Simulation summary

compound, symmetry, method, volume [Å^3/atom]
rhombohedral Y2Hf2Rh3, "R-3m, rhombohedral", r²SCAN, 21.1
hexagonal Mg2ZnBN3, "P63/mmc, hexagonal", r²SCAN, 12.1